* orthorhombic BaPtP2 [Cmcm, orthorhombic]: r2SCAN+rVV10 ΔEf -1.04 eV/atom
* rhombohedral Lu3AlS6 [R3, rhombohedral]: GGA-PBEsol ΔEf -1.76 eV/atom
* orthorhombic CaNiCd2 [Cmcm, orthorhombic]: r²SCAN ΔEf -0.22 eV/atom
* tetragonal CaY2Se4 [I-42d, tetragonal]: r²SCAN ΔEf -2.17 eV/atom
* tetragonal RaAcTl2 [P4/mmm, tetragonal]: r²SCAN ΔEf -0.45 eV/atom
* monoclinic Ga3IrTeS2 [Cm, monoclinic]: r2SCAN+rVV10 ΔEf -0.59 eV/atom
* tetragonal MgInGaS4 [I-4, tetragonal]: r2SCAN+rVV10 ΔEf -1.03 eV/atom
* cubic Cs2InGaBr6 [Fm-3m, cubic]: r2SCAN+rVV10 ΔEf -1.36 eV/atom
* PbSbO2Br [Cmcm]: r2SCAN+rVV10 ΔEf -1.39 eV/atom
* WN2H [P3m1]: r²SCAN ΔEf -0.34 eV/atom
* CoAl2 [Fm-3m]: r²SCAN ΔEf -0.19 eV/atom
* CuScS2 [Pnma]: r2SCAN+rVV10 ΔEf -1.49 eV/atom
* tetragonal RbCuSe [P4/nmm, tetragonal]: r2SCAN+rVV10 ΔEf -0.69 eV/atom
* tetragonal La2MgO4 [I4/mmm, tetragonal]: r²SCAN ΔEf -3.44 eV/atom
* rhombohedral Sr2As [R-3m, rhombohedral]: r²SCAN ΔEf -1.05 eV/atom
* Li5VO2F4 [P-3m1]: r2SCAN+U ΔEf -2.94 eV/atom
* YbMg4S5 [I4/m]: r²SCAN ΔEf -1.79 eV/atom
* rhombohedral ruthenium(VIII) oxide [R3c, rhombohedral]: r2SCAN+rVV10 ΔEf -0.67 eV/atom; vs measured: RuO4 (phase not stated): formation enthalpy -239.3 kJ/mol
* orthorhombic nickel monosilicide [Pmmn, orthorhombic]: r²SCAN ΔEf -0.41 eV/atom; vs measured: NiSi (Pnma): formation enthalpy -20.6 kcal/mol (298 K)
* Ba2Ru2Ge [Immm]: GGA-PBEsol ΔEf -0.01 eV/atom
* rhombohedral scandium triiodide [R-3, rhombohedral], without spin polarization: r²SCAN ΔEf -1.45 eV/atom; vs measured: ScI3 (FeCl3 type, R-3): formation enthalpy -552 kJ/mol, or -1.43 eV/atom (298 K)
* Sr2InSbO6 [P21/c]: r²SCAN ΔEf -2.42 eV/atom
* tetragonal BaCuTeF [P4/nmm, tetragonal]: r2SCAN+rVV10 ΔEf -2.16 eV/atom
* Zr3Sn [P63/mmc]: r²SCAN ΔEf -0.39 eV/atom
* rhombohedral TlSb2O3I [R3, rhombohedral]: r2SCAN+rVV10 ΔEf -1.13 eV/atom
* tetragonal ThIrSi [I41md, tetragonal]: r²SCAN ΔEf -1.09 eV/atom
* monoclinic Na2MgSnS4 [P2/m, monoclinic]: r²SCAN ΔEf -1.20 eV/atom
* orthorhombic Na3Dy(BO3)2 [P212121, orthorhombic]: r²SCAN ΔEf -2.70 eV/atom
* tetragonal La2ZnO2Te2 [P-4m2, tetragonal]: r²SCAN ΔEf -2.50 eV/atom
* trigonal ordered AgTe1.25Se0.75 [P-3m1, trigonal]: r2SCAN+rVV10 ΔEf 0.00 eV/atom
* monoclinic TlAsF4 [P21/m, monoclinic]: HSE ΔEf -2.08 eV/atom
* orthorhombic Ga4SnTeSe3 [Pnma, orthorhombic]: r2SCAN+rVV10 ΔEf -0.51 eV/atom